Calculations on SiC (No. 186) (polytype 4H, balanced biaxial tensile strain parallel to (11-20), thickness free to relax) with GGA-PBEsol yield an average biaxial true stress at 12% equibiaxial strain of 42.0 GPa, an average biaxial true stress at 14% equibiaxial strain of 44.2 GPa, an average biaxial true stress at 16% equibiaxial strain of 45.3 GPa, an average biaxial true stress at 18% equibiaxial strain of 45.1 GPa and an average biaxial true stress at 20% equibiaxial strain of 44.0 GPa.
Calculations on an O atom (bonded to 1 In and 2 Ga; to 2 In and 2 Ga without the defect; 1.86 Å from the defect) at interstitial H (charge +1; as a hydroxyl; nearest metals Zn at 2.4 Å, Ga at 2.5 Å, In at 2.6 Å, In at 2.9 Å and Ga at 3.0 Å) in amorphous phase of In-Ga-Zn-O with 3:2:1 cation stoichiometry with LAK on r2SCAN geometries (remark: such values missed their lab check; a learned potential made the glass) yield a ¹⁷O quadrupole coupling C_Q (eQV_zz/h) of 2.18 MHz.
With ωB97M-V//PBE0-D3(BJ), we obtain for gaseous Ni(iPrCp)2 an E(BS singlet) − E(triplet) of 42.4 kJ mol⁻¹.
Calculations on the band of the rock of NH2 bonded to Si (the higher in wavenumber of 2 such; 4 modes per cell) at the reacting site after the step N-H* + MoF6 → N-MoF5* + HF on β-Si3N4(0001) with 6.0 NH2/nm² and 6.0 NH/nm² (slab model with a cell area of 1.5 nm²) with r2SCAN+rVV10 (remark: such values missed their lab check in r2SCAN+rVV10; the product may have lower forms) yield a minimum harmonic wavenumber among the band's modes of 845 cm^-1, a harmonic frequency ω of the band's highest-frequency mode of 907 cm^-1, a harmonic vibrational wavenumber for light polarised along the surface normal of 894 cm^-1 and an infrared absorption wavenumber (harmonic approx., in-plane field) of 884 cm^-1.
With ωB97M-V//ωB97X-D3(BJ), we obtain for the ionizing electron–Si(SiH3)F collision in the gas phase that yields the SiF cation, a neutral SiH3 fragment and 2 free electrons (remark: not checked against measurements) a thermochemical threshold E_th(0 K) of 9.61 eV.
With r²SCAN, we obtain for Fe(B) in cubic BAs (No. 216) a number of unpaired electrons in the +1 charge state of 0.0, a number of unpaired electrons in the 0 charge state of 1, a number of unpaired electrons in the -1 charge state of 2, an on-site magnetic moment of Fe in the 0 charge state, integrated over the PAW sphere of 0.98 μB and an on-site magnetic moment of Fe in the -1 charge state, integrated over the PAW sphere of 1.74 μB.
Calculations on H migration by the interstitial mechanism in IrAl (Pm-3m) with RPBE on rescaled r2SCAN geometries (remark: not checked against measurements; the real crystal is probably full of vacancies, unlike this ideal one) yield an activation barrier for 3D migration neglecting zero-point vibrational energy of 0.60 eV and a 3D diffusion barrier with r2SCAN zero-point correction of 0.61 eV.
Calculations on gaseous SnCl3(dmae)⁺ (doublet, rearranged, cation of: trichloro(2-dimethylaminoethoxo)tin) with ωB97X-D3(BJ) yield an energy of zero-point vibrations of 4.024 eV.
With GGA-PBEsol, we obtain for vacancies created by randomly removing Nb atoms in Al3Nb (No. 139) (D0_22 phase, defects on 12% of Nb sites, or 3.1 per 100 total sites) a typical nearest-neighbour Nb–Nb separation of 3.80 Å, a typical d_NN(Nb→Al) of 2.70 Å and a typical nearest-neighbour Al–Al separation of 2.69 Å.
Calculations on Zr(Ni) in NiSi (No. 62) with r2SCAN + defect scattering theory (remark: not checked against measurements) yield a direction-averaged residual resistivity per atomic percent in the dilute limit of 45.1 μΩ cm per at.%, a Δρ_0,a/c in the dilute limit of 34.5 μΩ cm per at.%, a Δρ_0,b/c in the dilute limit of 51.9 μΩ cm per at.% and a specific residual resistivity along the c axis (dilute limit) of 49.1 μΩ cm per at.%.
Calculations on W((CH3)3CN)2(N(CH3)2)2 adsorbed on Si-terminated tetragonal WSi2(112) with detailed balance with unit sticking on rev-vdW-DF2 (remark: this method missed its lab check on binding energies) yield a log10(k_des/s⁻¹) at 200 °C of -4.9, a log10(k_des/s⁻¹) at 300 °C of 0.0 and a log10(k_des/s⁻¹) at 400 °C of 3.4.
With HSE06, we obtain for a Si dangling bond (backed by two O and one Si) with added F near the interface of SiO2 on Si0.75Ge0.25(110) strained to Si (distance from interface 1 into the amorphous SiO2: 1.4 Å) (remark: one site in one model; the site was built around H, so may be tight; a lower structure may be missing; not checked against measurements) a binding energy (positive if bound) relative to interstitial F 9.5 Å into the Si0.75Ge0.25 (Fermi level at the VBM of Si0.75Ge0.25) of 3.26 eV, a binding energy (positive if bound) relative to interstitial F 9.5 Å into the Si0.75Ge0.25 (Fermi level at mid-gap of Si0.75Ge0.25) of 4.05 eV and a binding energy (positive if bound) relative to interstitial F 9.5 Å into the Si0.75Ge0.25 (Fermi level at the CBM of Si0.75Ge0.25) of 3.80 eV.
Calculations on Zn-site-doped ZnO (P63mc, [Sb]/([Sb]+[Zn]) = 6.25%, N_Sb = 2.6×10²¹ cm⁻³) (periodic array of neutral dopants, at the undoped r2SCAN lattice, site symmetry 1, no spin-orbit coupling) with r²SCAN (remark: not checked against measurements; another form is close in energy, and other methods may prefer it) yield a shift caused by doping in the lowest of the levels split from the top of the valence band of -0.069 eV, a spectral weight of the lowest VBM-derived level of 15 %, a shift of the second-lowest VBM sublevel (doped − undoped) of 0.011 eV and a share of the valence-band-edge spectral weight in the second-lowest split level of 55 %.
With ωB97M-V/SMD//B3LYP-D4 with no outer waters, we obtain for the aqueous conversion of [Pb(C2H3O2)(H2O)3]⁺ (roughly square pyramidal, singlet, ligand bound by 2 carboxyl O) to [Pb(C2H3O2)(H2O)2]⁺ (pyramidal, with the ion at the apex, singlet, ligand bound by 2 carboxyl O) (balanced by liquid water; ligand, in any protonation state: acetate) (remark: not checked against measurements) a ΔG° at 25 °C of 1.4 kJ mol⁻¹.
With rev-vdW-DF2, we obtain for the elementary step Mo(acac)2* → Mo(CH3C(O)CC(CH3)O)(acac)* + H* over Mo(110) (acac: acetylacetonate) (remark: this method puts whole depositions too far uphill) a surface reaction energy ΔE, each adsorbate in its own cell of -0.60 eV.
Calculations on the reaction O-H* + InMe3 → O-InMe2* + CH4 (InMe3 = trimethylindium) on amorphous SiO2 with 4.1 OH per nm² (1.45 nm² cell, gas at 10 Pa) with transition-state theory on rev-vdW-DF2//r2SCAN+rVV10 (remark: not checked against measurements; one patch of a glass that a learned potential made; the slab has a lower form) yield an E_a,des of the gaseous product at 250 °C (Arrhenius) of 0.03 eV and a log10(k_des/s⁻¹) of the gaseous product at 250 °C of 12.9.
With DD-PBE0, we obtain for Cl on O's site in amorphous In-Ga-Zn oxide (In:Ga:Zn = 1:3:2) (at an O site originally bonded to Ga at 1.85 Å, In at 2.09 Å, In at 2.09 Å) (remark: a learned potential made the glass; not checked against measurements; one site in one model) a reaction energy E_r for occupying the vacant O site from ½Cl2 (charge state going from 0 to +1, electron chemical potential at the CBM, negative if downhill) of -0.43 eV and a reaction energy E_r for occupying the vacant O site from ½Cl2 (charge state going from +2 to +1, electron chemical potential at the CBM, negative if downhill) of -1.55 eV.
Calculations on the Ga2S3 analogue of monolayer α-In2Se3 (ε_xx = ε_yy = +2%, geometry optimized from a polar structure, bottom metal CN = 4, top metal CN = 6) with HSE06 on r2SCAN+rVV10 geometries (remark: not checked against measurements) yield a calculated energy band gap of 2.6 eV.
Calculations on the PtCl2(CO)2–purge–SiH2Cl2–purge sequence for thermal ALD of PtSi on the Si-terminated PtSi(011) substrate (lattice constants b < a < c) (doses: 10 Pa for 2 s then 100 Pa for 10 s, with 5 s purges) with a mean-field microkinetic model on rev-vdW-DF2 (worse than guessing on published processes) (remark: this model missed its lab check; growth from the precursor alone may be false; the model has no sink for the precursor's carbon, so any that stays limits growth; some by-products' volatility is assumed; saturation is unsure, as dense layers rebuild the surface; no growth of PtSi, with solid C favoured; that may be false, as this functional puts deposition too far uphill) yield a net Pt deposition per ALD cycle at 100 °C of 0.00 atoms/nm² and a net Si deposition per ALD cycle at 100 °C of 0.00 atoms/nm².
With r²SCAN, we obtain for Ru(Al) in α-Al2O3 (No. 167) (total magnetization (μB): 1 for q = -2, 2 for q = -3, metastable minimum for q = -2) (remark: one charge is never the lowest (negative U); from an extrapolated curve; such values missed their lab check) a relaxation energy in charge state -3, from the equilibrium geometry of charge state -2 of 1.84 eV and a dimensionless Huang–Rhys coupling constant S for the defect relaxing in charge state -3 from its charge -2 geometry of 53.
Calculations on a C atom (in C14H17Ru; bonded to 3 C and Ru; one of 2 alike) of the adsorbed product of the step Ru(EtCp)2 → C14H17Ru* + H* (Ru(EtCp)2 dissociates at a C-H bond of an ethyl's CH3) on bare Ir(111) (coverage 0.98 per nm²) with r2SCAN on r2SCAN+rVV10 geometries (remark: the product may have lower forms) yield a ground-state QTAIM charge of C of -0.07 e, a final-state partial charge on C from Bader analysis, including the charge of the core hole of -1.19 e and an extra electrons in the adsorbate's Bader volumes with the core hole relative to the ground state (overestimate of charge transfer) of 0.64.
Calculations on an O vacancy with added S near the interface of amorphous SiO2 on amorphous InGaZnO4 (model 2) (3.2 Å into the amorphous InGaZnO4 from interface 1) with HISS (remark: one site in one model; not checked against measurements) yield an E_bind of S (isolated-atom reference, positive = stable against loss of the atom), same charge 0 with and without the atom of 4.98 eV and a dissociation energy for release of a free S atom, E_F = E_CBM of a-InGaZnO4 of 4.98 eV.
With HSE06 on r2SCAN+rVV10 geometries, we obtain for α-PbO2-type TiO2 with 2 B for Ti and 1 O vacancy in 16 formula units (lowest arrangement found, stress-free, space group P1) (remark: not checked against measurements; the α-PbO2-type cell's phonons weren't tested) a calculated energy band gap of 4.2 eV.
With GGA-PBEsol, we obtain for the close-packed step with a triangular microfacet (type B) between (111) terraces of Cu (No. 225) (one atomic layer in height, derived from (331) without reconstruction, steps separated by terraces of width 5.1 Å) (remark: such dipoles came out smaller than the few measured ones) a step dipole moment per repeat unit (positive when it reduces the work function) of 0.139 D.
With HISS, we obtain for (N2)_i in amorphous In–Ga–Zn–O (In:Ga:Zn = 3:1:2) (at a site beside a void where it rests at charge 0 as an N2 molecule, with N bonded to Zn at 2.18 Å, and N bonded to Zn at 2.28 Å, Fermi level at the conduction band minimum, against N2 gas) (remark: a learned potential made the glass; not checked against measurements; without dispersion; one site in one model) an energy of formation for charge state 0 of 1.23 eV.
With harmonic transition-state theory on r2SCAN+rVV10//rev-vdW-DF2, we obtain for the reaction SiCl2N(CH3)2* → SiClN(CH3)2* + Cl* on Si-terminated MnP-type RhSi(011) (axes b < a < c) (remark: the same calculation in rev-vdW-DF2 missed its lab check on barriers) a log₁₀ of the forward rate constant k_f (s⁻¹) at 200 °C of 9.6, a log₁₀ of the forward rate constant k_f (s⁻¹) at 300 °C of 10.2, a log₁₀ of the forward rate constant k_f (s⁻¹) at 400 °C of 10.6 and a lg(k_rev/s⁻¹) at 300 °C, site-normalised, unit coverages of 6.4.
Calculations on wurtzite GaN with Lu on 50% of the cation sites (stress-free, one quasi-random Ga24Lu24N48 cell, lowest unconstrained path found for polarization reversal in 48 formula units) with r²SCAN (remark: not checked against measurements) yield a ferroelectric switching energy barrier of 55.0 meV per formula unit.
With r2SCAN+rVV10, we obtain for rutile TiO2 with 2 Ga for Ti and 1 O vacancy in 8 formula units (lowest arrangement found, (001) film at 0% biaxial strain, space group Cm) (remark: not checked against measurements) a Ti-site ECoN of 5.6, a largest Ti displacement magnitude u_max from ideal positions of 0.31 Å and a largest O displacement magnitude u_max from ideal positions of 0.24 Å.
Calculations on EtI adsorbed on Si(100)-(2×1), with one H on each dimer atom (associative (non-dissociative) adsorption at 0.85 nm⁻²) with r2SCAN+rVV10 in VASP (remark: not checked against measurements) yield an adsorbate binding energy E_b (more negative = stronger binding) of -0.30 eV.
With rev-vdW-DF2, we obtain for CCO adsorbed on Ni(111) a minimum adsorbate–surface C–Ni distance of 1.89 Å, a length of the C–C bond in the adsorbed state of 1.33 Å and a C-O bond length of the adsorbed species of 1.17 Å.
Calculations on Nb(Hf) in m-HfO2 (+1 charge state, 1 × 10²⁰ defects per cm³, excluding scattering by free carriers, isotropic average) with HSE06 (partly with r2SCAN force constants) + T-matrix and Boltzmann transport (remark: the same calculation in r2SCAN missed its lab check on dopants that give free carriers; the defect's scattering is probably a little low; the host's anharmonic force constants fit less well than usual) yield a lattice thermal conductivity (T = 300 K, boundary mean free path Λ_b = 20 nm) of 5.16 W/mK, a lattice thermal conductivity (T = 300 K, boundary mean free path Λ_b = 100 nm) of 8.01 W/mK and a lattice thermal conductivity (T = 300 K, boundary mean free path Λ_b = 1000 nm) of 11.1 W/mK.
With ωB97M-V//ωB97X-D3(BJ), we obtain for the gas-phase dissociative ionization e⁻ + Ge(allyl)Me3 → GeMe3⁺ + allyl + 2 e⁻ (remark: not checked against measurements) a thermochemical threshold E_th(0 K) of 9.02 eV.